Computed values

1. AgZnInSe3 (space group Cm), (010)-oriented surface, d_slab = 8.3 Å: optB88-vdW calculated lowest direct bandgap 1.177 eV
2. In2PSb (space group I-42d), (110) surface, 6.6 Å film: HISS calculated lowest direct bandgap 1.308 eV